Simulation summary

tetragonal La2Cu3Ni2O8 in I4/mmm; DFT (r2SCAN) (remark: the magnetic order is undecided); net magnetization: 0.04 Bohr magnetons per atom
Co2TiSi in Fm-3m; DFT (r2SCAN); net magnetization: 0.50 Bohr magnetons per atom [experimental value: saturation moment per atom = 0.49 μB (L2_1)]